| crystal | method | remark | rate per path of exchange with a surface atom (25 °C) [s⁻¹] | rate per path of exchange with a surface atom (100 °C) [s⁻¹] | rate per path of exchange with a surface atom (250 °C) [s⁻¹] | rate per path of exchange with a surface atom (400 °C) [s⁻¹] |
|---|---|---|---|---|---|---|
| single Co adatom on the Cu_0.75Ir_0.25 top layer of Cu(100) | transition-state theory on r2SCAN+rVV10 | not checked against measurements; the adatom is partly embedded, or the surface buckles under it; probably depends on the cell's size; the added element's arrangement is assumed; the prefactor is assumed, and may be tenfold off | 20 | 3800 | 1.5e+06 | 4.1e+07 |